DFT results

Q: What does HSE06 give for a Sn antisite on the Sr site (Sn_Sr) in SrSnV2O8 (strontium tin vanadium oxide) [C2/c]?
A: The ε(2+/0) − E_v is 2.41 eV and the E_c − ε(2+/0) is 2.44 eV.

Task: estimate the r2SCAN+rVV10 with HSE06 band edges result for a substitutional O impurity at the Te site (O_Te) in antimony tritelluride [C2/m] (lattice site 4i, frac. coords [0.36, 0, 0.5]) (remark: further charges may be stable).
Answer: ε(0/2-) − E_v 0.50 eV and E_c − ε(0/2-) 0.02 eV